Computed values

formula & space group & system & theory & remark & result \\
\hline
MgAgScSe$_3$ & Cm & - & r2SCAN & - & calculated lowest direct bandgap 2.220 eV \\
TeP2O6F2 & P-3 & +1% biaxial strain in the (0001) plane & HSE06+D3 & - & calculated lowest direct bandgap 5.050 eV; strain energy E$_s$ 0.247 meV per atom; mean in-plane stress (negative in compression) 0.512 GPa \\
YNbSe$_4$ & I4$_1$/a & - & GW (G0W0@r2SCAN) & - & calculated lowest direct bandgap 1.291 eV \\
Ca$_2$TiSnPN$_3$ & Pm & (001) in-plane biaxial strain of +2.4%, no out-of-plane cell relaxation & BLYP & doubtful: the gap is so narrow that the bands may be crossed or inverted & calculated lowest direct bandgap 0.084 eV \\
Mg$_3$Se$_2$Te & P3m1 & - & PBEsol & - & calculated lowest direct bandgap 1.540 eV \\
YAl$_3$N$_4$ & R3m & - & HSE06 & - & calculated lowest direct bandgap 3.985 eV \\
Sr$_2$TeI$_2$ & R$\bar{3}$m & - & DD-PBE0 & - & calculated lowest direct bandgap 4.770 eV \\
C4H4FN3O & P21/c & at 2 GPa & HSE06+D3 & - & calculated lowest direct bandgap 4.493 eV \\
ScZrNO2 & I212121 & at 8 GPa & HSE06 & - & calculated lowest direct bandgap 3.884 eV \\
ZnBe2S3 & Cc & - & r2SCAN & - & calculated lowest direct bandgap 3.793 eV \\
AgScF4 & P4/mmm & - & PBEsol & - & calculated lowest direct bandgap 2.570 eV \\
cubic Cs2RbInF6 & Fm-3m & - & HSE06 & - & calculated lowest direct bandgap 7.796 eV \\
Sb$_6$MoO$_{12}$ & R$\bar{3}$ & - & PBEsol0 & - & calculated lowest direct bandgap 3.653 eV; G$_{VRH}$ 14.78 GPa; Hill Young's modulus E$_H$ 37.28 GPa; c$_{11}$ 36.77 GPa; c$_{12}$ 15.46 GPa; c$_{13}$ 9.72 GPa \\
La$_4$PtO$_8$ & Cmmm & at the lattice parameters of La$_4$NiO$_8$ & HSE06 & - & calculated lowest direct bandgap 3.458 eV; hole effective mass (harmonic mean over directions) 6.069 m0 \\
LaTaO4 & Cmc21 & +1.5% shear strain between [001] and [100] & HSE06 & - & calculated lowest direct bandgap 5.095 eV; strain energy E$_s$ 1.009 meV per atom; τ 1.575 GPa \\
Sc$_2$TaNbN$_4$O$_2$ & Pm & - & HSE06 & - & calculated lowest direct bandgap 3.570 eV; hole effective mass (harmonic mean over directions) 1.057 m0 \\